Cs2TeOF4 (Cmcm), Sb at the Te position, 1 out of 4 | DD-r²SCANH (remark: doubtful) | calculated largest energy gap near the Fermi level 4.735 eV
Sc2BaSe4O12 (P-1), Fe at the Se position (site 2 of 2), 1 out of 8 | HSE06 | calculated largest energy gap near the Fermi level 3.026 eV | calculated HOMO-LUMO energy gap ΔE_HL 3.026 eV | net μ_spin per cell 4 Bohr magnetons | largest single-site spin moment (m_max) 3.029 Bohr magnetons
ZnRb2AsH (P21/m), Al at the Zn position, 1 out of 6 | PBE0 | calculated largest energy gap near the Fermi level 1.753 eV | calculated HOMO-LUMO energy gap ΔE_HL 1.753 eV | net μ_spin per cell 1 Bohr magnetons | largest single-site spin moment (m_max) 0.123 Bohr magnetons
SnHfO4 (Pmn21) | r2SCAN | calculated largest energy gap near the Fermi level 3.055 eV | calculated HOMO-LUMO energy gap ΔE_HL 3.055 eV